Calculated properties

r2SCAN+rVV10 predicts that a Si dangling bond (backed by two Si and one O) near the interface of HfO2 on Si(001) (0.4 Å into the Si from interface 1, the upper (001) face of Si against HfO2, total charge 0, reaction: Si-F + H2O → Si-OH + HF) (remark: one path at one site in one model; an end point may not be fully relaxed; more than one step, with one saddle converged; not checked against measurements) has a TS energy vs. isolated neutral passivated site + H$_2$O(g) of 0.40 eV.
HISS gives a Si dangling bond (backed by two Si and one Ge, a model of the Pb1 centre) near the interface of SiO2 on Si0.75Ge0.25(001) strained to Si (1.0 Å into the Si0.75Ge0.25 from interface 1, total charge 0, reaction: Si-F + H2O → Si-OH + HF) (remark: one path at one site in one model; a higher saddle may be missing; not checked against measurements) a TS energy vs. isolated neutral passivated site + H$_2$O(g) of 1.39 eV.